Calculations on lithium ruthenium oxide (Li4RuO4) (space group I4/m, #87) with SevenNet-l3i5 (machine-learned potential) yield an elastic constant C44 of 25.46 GPa, a polycrystalline Poisson's ratio ν (Hill average) of 0.320, a longitudinal wave speed c_L in a polycrystal of 5.601 km s⁻¹, an aggregate shear-wave velocity V_S of 2.885 km s⁻¹ and an elastic-constant Debye temperature T_D of 435.4 K.